DFT results

formula & case & method & remark & initial-state chemical shift of the O 1s binding energy from its mean in the defect-free film [eV] & change in the atom's initial-state O 1s binding energy on introducing the defect [eV] \\
\hline
InGaZnO$_4$ (amorphous, low density, 4.75 g/cm³) & O atom (bonded to 2 In and 1 Ga; 3.11 Å from the defect) at interstitial H (charge +1; as a hydroxyl; nearest metals Ga at 2.5 Å, Ga at 2.5 Å, Zn at 2.6 Å, In at 2.9 Å and In at 3.2 Å) & r²SCAN & not checked against measurements; a learned potential made the glass; the structure isn't a minimum in HSE06; without the cell's charged background, about 0.2 eV higher per unit of positive charge; with the core hole its sign may differ & 0.10 & 0.37 \\